DFT results

Calculations on the reaction Ti(CH3)2Cp2* → Ti(CH3)2(Cp)* + (Cp)* on Si-terminated C54-TiSi2(111) precovered with 13.2 H per nm² (1.82 nm² cell) with RPBE//rev-vdW-DF2 (remark: the layer has a lower arrangement that the search missed; the surface itself rearranges; counts from the reactant's rearranged layer; the top may be too high, as its layer is in a higher form than the reactant's; the search may have missed a lower arrangement of the layer; may include a further rebuilding of the surface; a lower path may have been missed) yield a saddle-point energy with respect to the gaseous reactant of 2.62 eV.
Calculations on CH3OH* → CH3O* + H* on Ru(0001) precovered with 1.3 dmbd nm⁻² (1.59 nm² cell, dmbd: 2,3-dimethylbutadiene) with RPBE//rev-vdW-DF2 (remark: any barrier to entering the layer is left out) yield a saddle-point energy with respect to the gaseous reactant of 0.79 eV.
With rev-vdW-DF2, we obtain for H2O* dissociation to OH* + H* on CH2CHCH2/Ir(111) with 2.9 CH2CHCH2 species/nm² (1.03 nm² cell) (remark: this method missed its lab check on clean surfaces' barriers; any barrier to entering the layer is left out) a saddle-point energy with respect to the gaseous reactant of 0.25 eV.
With r²SCAN+rVV10//rev-vdW-DF2, we obtain for CH3CH2OH(ads) → CH3CHOH(ads) + H(ads) on acetylacetonate-covered Mo(110) (2.3 ligands/nm²) (1.75 nm² cell, acac: acetylacetonate) (remark: the same calculation in rev-vdW-DF2 missed its lab check on clean surfaces' barriers; the layer has a lower arrangement that the search missed; any barrier to entering the layer is left out) a saddle-point energy with respect to the gaseous reactant of -0.08 eV.
With RPBE//rev-vdW-DF2, we obtain for the reaction Rh(C2H4)2(acac)* → Rh(C2H4)(acac)* + C2H4* on Rh(111) precovered with 10.2 O per nm² (1.57 nm² cell, acac: acetylacetonate) (remark: any barrier to entering the layer is left out) a saddle-point energy with respect to the gaseous reactant of 1.14 eV.